Computed values

Task: estimate the PET-MAD-S 1.6 (machine-learned potential) result for Si substituting for P (site 3 of 3) in SrPt4P6 (space group C2/c) (1 in 24).
Answer: substitutional energy 0.65 eV

Task: estimate the HSE06 result for In substituting for Nb in NbS (space group P-3m1) (1 in 18) (remark: doubtful: it includes the strain energy of another functional's geometry).
Answer: substitutional energy 3.00 eV

Task: estimate the HSE06 result for phosphorus incorporated on the arsenic sublattice (site 1 of 2) in orthorhombic In<sub>4</sub>NAs<sub>3</sub> (space group Amm2, orthorhombic) (1 out of 12).
Answer: substitutional energy -0.01 eV

Q: What does r2SCAN+SOC give for iodine incorporated on the tellurium sublattice in tetragonal Nb<sub>5</sub>Te<sub>4</sub> (space group I4/m, tetragonal) (1 out of 12) (remark: doubtful: it includes the strain energy of another functional's geometry)?
A: The substitutional energy is 0.32 eV.

Q: What does r2SCAN give for Be substituting for O (site 1 of 3) in γ-Ti3O5 (space group C2/c) (1 in 20)?
A: The substitutional energy is 6.29 eV.

Q: What does r2SCAN+rVV10+SOC give for sulfur incorporated on the silicon sublattice in orthorhombic Ca<sub>3</sub>SiO (space group Imma, orthorhombic) (1 out of 6)?
A: The substitutional energy is -0.62 eV.

Q: What does PET-OMat-S (machine-learned potential) give for lithium incorporated on the gold sublattice (site 1 of 3) in orthorhombic Ba<sub>2</sub>Au<sub>4</sub>Sn<sub>3</sub>Sb (space group C222, orthorhombic) (1 out of 12)?
A: The substitutional energy is 0.03 eV.

Task: estimate the LDA result for ruthenium incorporated on the gallium sublattice in chalcopyrite AGS (space group I-42d, tetragonal) (1 out of 10) (remark: doubtful: it includes the strain energy of another functional's geometry).
Answer: substitutional energy 2.96 eV

Q: What does rMS-RPBEl give for chlorine incorporated on the selenium sublattice in orthorhombic W<sub>3</sub>MoS<sub>6</sub>Se<sub>2</sub> (space group Imm2, orthorhombic) (1 out of 4) (remark: doubtful: it includes the strain energy of another functional's geometry)?
A: The substitutional energy is 1.50 eV.

Q: What does HSE06 give for Ga substituting for In in HfRuRhIn (space group F-43m) (1 in 8)?
A: The substitutional energy is -0.55 eV.

Task: estimate the HSE06 result for lithium incorporated on the nickel sublattice (site 1 of 2) in tetragonal CoPt<sub>3</sub>Ni<sub>2</sub>Si<sub>6</sub> (space group P4mm, tetragonal) (1 out of 8).
Answer: substitutional energy 1.75 eV

Task: estimate the r2SCAN+SOC result for Mg substituting for Zn (site 3 of 3) in Sc4AuZn3 (space group P4/mmm) (1 in 12).
Answer: substitutional energy 0.84 eV

Q: What does r2SCAN give for indium incorporated on the zinc sublattice in cubic MgNi<sub>4</sub>Zn (space group F-43m, cubic) (1 out of 4)?
A: The substitutional energy is -0.19 eV.

Q: What does r2SCAN give for P substituting for Se (site 5 of 5) in HfPt2SSe5 (space group P3m1) (1 in 20) (remark: doubtful: it includes the strain energy of another functional's geometry)?
A: The substitutional energy is 2.06 eV.

Task: estimate the r2SCAN result for indium incorporated on the gallium sublattice (site 8 of 8) in triclinic Ga<sub>2</sub>AsSb (space group P1, triclinic) (1 out of 16).
Answer: substitutional energy 0.23 eV

Task: estimate the r2SCAN+rVV10 result for antimony incorporated on the tellurium sublattice (site 1 of 3) in trigonal W<sub>3</sub>MoS<sub>5</sub>Te<sub>3</sub> (space group P3m1, trigonal) (1 out of 9).
Answer: substitutional energy 0.80 eV

Q: What does LDA give for cadmium incorporated on the manganese sublattice (site 1 of 2) in rhombohedral Mn<sub>4</sub>CrSe<sub>8</sub> (space group R-3m, rhombohedral) (1 out of 8) (remark: doubtful: it includes the strain energy of another functional's geometry)?
A: The substitutional energy is 2.87 eV.

Q: What does PBEsol give for antimony incorporated on the sulfur sublattice (site 3 of 4) in monoclinic Pb<sub>4</sub>Sn<sub>3</sub>S<sub>4</sub>Se<sub>3</sub> (space group Cm, monoclinic) (1 out of 12) (remark: doubtful)?
A: The substitutional energy is 1.89 eV.

Task: estimate the optB88-vdW result for lead incorporated on the bismuth sublattice in monoclinic KBiO<sub>2</sub> (space group C2/c, monoclinic) (1 out of 8) (remark: doubtful: it includes the strain energy of another functional's geometry).
Answer: substitutional energy 1.13 eV

Task: estimate the PET-MAD-S 1.6 (machine-learned potential) result for antimony incorporated on the tellurium sublattice (site 2 of 3) in triclinic SnSiTe<sub>3</sub> (space group P-1, triclinic) (1 out of 18).
Answer: substitutional energy 1.26 eV

Task: estimate the PBEsol+D3(BJ) result for substitutional antimony in cubic tellurium (space group Pm-3m, cubic) (1 out of 64) (remark: doubtful: it includes the strain energy of another functional's geometry).
Answer: substitutional energy -0.05 eV

Task: estimate the PET-OMat-S (machine-learned potential) result for B substituting for C (next to 3 Ta and 3 V) in Ta3V2C5 (space group C2/m) (1 in 15).
Answer: substitutional energy 0.10 eV

Task: estimate the r2SCAN result for chlorine incorporated on the oxygen sublattice in cubic Sr<sub>2</sub>CoNbO<sub>6</sub> (space group Fm-3m, cubic) (1 out of 24).
Answer: substitutional energy 3.72 eV

Q: What does PBEsol give for phosphorus incorporated on the sulfur sublattice (site 2 of 3) in monoclinic Cr<sub>5</sub>S<sub>8</sub> (space group C2/m, monoclinic) (1 out of 16) (remark: not the ground state)?
A: The substitutional energy is 1.17 eV.